DFT-HSE06 predicts that Pd4AsN7 [R3, no. 146] (remark: doubtful: it includes the strain energy of another functional's geometry) has an alloy formation enthalpy from the Pa-3 parent compounds PdN2 and PdAs2 of 104.9 meV per atom.